Calculated properties

ωB97M-V//r2SCAN+rVV10 gives the reaction O-H* + SiMe3(OMe) → O-SiMe3* + MeOH (SiMe3(OMe) = methoxytrimethylsilane) on methyl-terminated amorphous SiO₂ with residual OH (2.8 Si-CH₃ and 1.4 OH per nm²), a model of SiOCH (1.45 nm² cell) (remark: not checked against measurements; one patch of a glass that a learned potential made; the slab may have a lower form) a ΔE_rxn (separated reactants → adsorbed products) of -0.96 eV, a reaction energy from the separated reactants to the separated products of -0.48 eV and a product desorption energy of 0.48 eV.